* Si3H8 adsorbed on Co/Si-terminated CoSi(100) precovered with 13.7 Si per nm², 1.17 nm² cell: RPBE//rev-vdW-DF2 (remark: the same calculation in rev-vdW-DF2 missed its lab check on clean surfaces) adsorption energy (negative if bound) 0.29 eV
* aqueous Si–O hydrolysis (cluster: Si(OSiH3)3-OH, model for: SiO2, reagent: H2O, assisting species: NH3), 3 additional explicit water molecules, 1 M etchant, associative mechanism: ωB97M-V/SMD//B3LYP-D4 (remark: this method missed its lab check; the change with temperature is unreliable) Gibbs energy barrier at 80 °C (largest rise from the reactants or any minimum reached first) 70.3 kJ/mol, log10 of the Eyring rate per bond in s⁻¹ (80 °C, 1 mol/L of etchant) 2.5
* amorphous In-Ga-Zn oxide (In:Ga:Zn = 2:1:2), Zn atom (neighbours O at 1.90, 1.92 and 1.95 Å; nearest metal Ga at 2.88 Å; 1.6 Å from the defect) at an O vacancy with one H 3.8 Å away (charge 0; as H on metal; the missing O was bonded to 2 In and 1 Zn; the metals nearest to the vacant site are Zn at 1.6 Å, Ga at 1.8 Å, Zn at 2.2 Å, Zn at 3.1 Å and In at 3.1 Å): LAK on r2SCAN geometries (remark: a learned potential made the glass; this form is never the stable one in HSE06) net s spin on the atom (in its PAW sphere) 0.021 electrons, net p spin on the atom (in its PAW sphere) 0.039 electrons, net d spin on the atom (in its PAW sphere) 0.018 electrons
* (0001)-oriented GaN with NH2 (θ = 0.75) and NH3 (θ = 0.25) preadsorbed on separate top Ga atoms, plus HF adsorbed at an areal density of 1.0 × 10¹⁴ cm⁻², reaction HF(g) → HF(surface, split or whole), 1.05 nm² surface cell: rev-vdW-DF2//r2SCAN+rVV10 (remark: not checked against measurements; the polar slab has an unscreened field) mean reaction energy (from zero up to this coverage) -1.55 eV
* W deposition on an W(110) substrate by thermal ALD with sequential exposures to WCl5 and then Si2H6, doses: 10 Pa for 2 s then 100 Pa for 10 s, with 5 s purges: a mean-field microkinetic model on r2SCAN+rVV10//rev-vdW-DF2 (worse than guessing on published processes) (remark: this model missed its lab check; some by-products' volatility is assumed; self-limited growth) net W growth per cycle (400 °C) 0.18 atoms/nm²
* amorphous In-Zn-O with In:Zn = 5:1, In atom (bonded to 7 O at 2.10 to 2.53 Å), non-defective cell, melt-quench realization 6: HSE06 on r2SCAN geometries (remark: such values missed their lab check, which had only other elements; a learned potential made the glass) quadrupole coupling C_Q of ¹¹⁵In -287 MHz
* hexagonal rhenium in P63/mmc, #194, O_i diffusion, direction of minimum diffusivity, lying in the (001) plane: RPBE + harmonic transition-state theory on rescaled r2SCAN geometries and vibrations (remark: the same calculation in r2SCAN missed its lab check on diffusivities; reaching this path from the most stable site may cost more) log10 of the diffusivity in m²/s (100 °C) -25.2, log10 of the diffusivity in m²/s (400 °C) -16.7, log10 of the diffusivity in m²/s (800 °C) -12.8, activation energy of diffusion (Arrhenius slope at 400 °C) 1.42 eV, log10 of the diffusion prefactor D0 in m²/s (400 °C) -6.1
* In-Ga-Zn oxide (amorphous, 3:2:1 metal atomic ratio), Ga atom (bonded to 4 O; 3.69 Å from the defect) at an O vacancy holding one H (charge -1; as H on metal; the missing O was bonded to 2 In and 2 Ga; nearest metals Ga at 1.6 Å, Ga at 1.7 Å, In at 2.5 Å, In at 2.9 Å and In at 3.5 Å): DFT-r2SCAN (remark: such values missed their lab check; a learned potential made the glass; metals trap two of the electrons, and in HSE06 such forms are almost never as stable as charge +1; includes a lasting rearrangement of the glass) quadrupole coupling C_Q of ⁷¹Ga 19.1 MHz, field-gradient asymmetry η 0.39
* hexagonal hafnium diboride in P6/mmm, #191, interstitial Sn (Sn_i): optB86b-vdW on r2SCAN geometries (remark: not checked against measurements; may not be converged with the cell's size; it pushes an atom of B off its site) solution energy (against bulk Sn) 13.47 eV
* β-phase Si3N4 (0001) surface with areal densities of 6.0 NH2/nm² and 6.0 NH/nm², band of the symmetric N-H stretch of weakly hydrogen-bonded NH2 bonded to Si (one mode per cell) at the reacting site before the step N-H* + B2H6 → N-B2H5* + H2, cell area 1.5 nm²: r2SCAN+rVV10 (remark: such values missed their lab check in r2SCAN+rVV10; rough for a hydrogen-bonded group) anharmonic wavenumber (Morse estimate) 3340 cm-1
* tungsten diselenide, recoiling Se atom, 2H stacking, PKA with 3 bonded W, 150-atom cell, 0 K, lattice from r2SCAN+rVV10, launched along [0.7 0.3 -1 0.48] (31° from a bonded neighbour), path 0.9 Å from the Se atom 4.6 Å in front, one trajectory with 67.5 eV recoil energy: DFT-r2SCAN (remark: not checked against measurements) potential energy over the perfect crystal's (at the trajectory's highest frame) 51.58 eV
* interstitial H in amorphous In2O3 (in cells of 150 atoms), 150-atom supercell, sample 4: DFT-HSE06 (remark: a learned potential made the glass; not checked against measurements; the RPA puts such levels lower in energy) transition level below conduction band (+1/-1, between each charge's most stable site, counting only the hydride at -1) -1.57 eV, transition level below conduction band (+1/-1, between each charge's most stable site) -0.98 eV
* sinoite (disilicon dinitride oxide), vanadium atom occupying a Si lattice site, charge 0, spin 1/2, about C1 symmetry, nucleus: Si with 1 O at 1.62 Å and 3 N at 1.71 to 1.73 Å, 3.07 Å from the atom with the most spin: DFT-HSE06 (remark: the isotropic part lacks core polarization) isotropic ²⁹Si hyperfine coupling a -10.3 MHz, axial ²⁹Si hyperfine coupling b (A∥ = a + 2b) -0.72 MHz
* hydroxylated β-Ga2O3(010) at a terminal OH coverage of 5.8 nm⁻² and a bridging OH coverage of 5.8 nm⁻², surface O atom (bonded to H and Ga, and to Ti of the adsorbate; 0.4 Å below the adsorbate-free surface's top heavy atom; one of 2 alike) beside the adsorbed product of the step O-H* + Ti(OiPr)4 → O-Ti(OiPr)3* + iPrOH, at a coverage of 0.73/nm²: r2SCAN ΔSCF on r2SCAN+rVV10 geometries (remark: its lab check passed, but had no case like this; the product may have lower forms) core-level O 1s binding energy (from the vacuum level of the adsorbate-free surface, calibrated to one measured line) 537.13 eV, core-level O 1s binding-energy shift (relative to the substrate's own line) 1.39 eV, initial-state part of the O 1s shift (relative to the substrate's own line) 0.65 eV, final-state (screening) part of the O 1s shift (relative to the substrate's own line) 0.74 eV
* gaseous GeH(NH2)3, name: triaminogermane: G0W0@ωB97X-D3(BJ)//ωB97X-D3(BJ) (remark: not checked against measurements) binding energy of occupied level 10 (counted from the highest, with levels of like energy grouped) 26.1 eV, binding energy of occupied level 11 (counted from the highest, with levels of like energy grouped) 26.9 eV
* outward diffusion of O at the N-terminated ε-TaN(10-11) surface, 1.2 O atoms/nm², from its most stable site up to 2.15 Å deep to that on the surface: RPBE + harmonic transition-state theory on rescaled rev-vdW-DF2 geometries and vibrations (remark: not checked against measurements; metastable, as a structure with a displaced host atom lies lower) log10 of the rate constant in s⁻¹ (200 °C) 12.8, log10 of the rate constant in s⁻¹ (300 °C) 12.9, log10 of the rate constant in s⁻¹ (400 °C) 12.9
* diamond-cubic Ge in Fd-3m, interstitial Co, at the measured lattice, charge +1, spin 1, about Td symmetry, nucleus: Co with 10 Ge at 2.52 to 2.85 Å, part of the defect and with the most spin: PBEsol on HSE06 geometries net spin on the atom (in its Voronoi cell) 1.490 electrons
* zinc-blende GeSi, Au atom occupying a Si lattice site (Au_Si), ordered host, 1×10²⁰ defects per cm³ in charge state +1, excluding free-carrier scattering: r2SCAN + T-matrix and Boltzmann transport (remark: this method missed its lab check on dopants that give free carriers; rough, as its electronic state depends on the k-points; the real, disordered material conducts heat much less well; sensitive to a small gap between the defect's levels) reduction of the lattice thermal conductivity at 300 K 85 %, added thermal resistivity at 300 K 45 m K/kW
* reconstructed hydroxylated tetragonal SrTiO3(001), SrO-terminated, with OH bridging two Sr and lattice OH, after adsorbing 5.0 HCl per nm², removal of one surface atom as H2O(g), 1.21 nm² surface cell: RPBE//r2SCAN+rVV10 (remark: not checked against measurements; a rebuilt layer, which a real surface needn't reach; an upper bound) removal energy (at the easiest site found, with any ligands taken from the surface) 0.49 eV
* homogeneous gas-phase protolytic reaction between SiCl4 and CH3SH producing SiCl3SCH3 and HCl: ωB97M-V//ωB97X-D3(BJ) Eckart tunneling factor at the highest transition state (100 °C) 1.3, Eckart tunneling factor at the highest transition state (200 °C) 1.2, Eckart tunneling factor at the highest transition state (300 °C) 1.1, Eckart tunneling factor at the highest transition state (400 °C) 1.1
* CH3CH* → CH3C* + H* step on a θ-CuAl2(101) slab with mixed Al/Cu termination: harmonic transition-state theory on RPBE//rev-vdW-DF2 log10 of the forward rate constant in s⁻¹ (200 °C) 0.8, log10 of the forward rate constant in s⁻¹ (300 °C) 2.9, log10 of the forward rate constant in s⁻¹ (400 °C) 4.4, log10 of the backward rate constant in s⁻¹ (300 °C, per site at unit coverages) 6.4
* In-Ga-Zn oxide (amorphous, 3:1:1 metal atomic ratio), O atom (bonded to 3 In and 1 Ga; 3.28 Å from the defect) at interstitial H (charge -1; as a hydroxyl; nearest metals Ga at 2.5 Å, In at 2.7 Å, Ga at 2.7 Å, In at 2.9 Å and Ga at 3.1 Å): LAK on r2SCAN geometries (remark: such values missed their lab check; a learned potential made the glass; it may ionize in a larger cell; metals trap two of the electrons, and in HSE06 such forms are almost never as stable as charge +1; includes a lasting rearrangement of the glass) quadrupole coupling C_Q of ¹⁷O 1.48 MHz
* cubic ScAl in Pm-3m, #221, Fe atom occupying a Sc lattice site (Fe_Sc): optB86b-vdW on r2SCAN geometries (remark: not checked against measurements; may not be converged with the cell's size) solution energy (against bulk Fe and bulk Sc) 1.36 eV
* monoclinic hafnium oxide in P21/c, #14, Nb–Sc defect pair (Nb_Hf–Sc_Hf), charge -1, spin 1/2, about C1 symmetry, nucleus: O with 3 Hf at 2.15 to 2.26 Å and 1 Nb at 2.17 Å, 2.17 Å from the atom with the most spin: DFT-HSE06 principal ¹⁷O hyperfine value (smallest in size) 4.97 MHz, principal ¹⁷O hyperfine value (middle in size) 5.88 MHz, principal ¹⁷O hyperfine value (largest in size) -6.16 MHz, core-polarization part of the isotropic ¹⁷O hyperfine coupling 1.67 MHz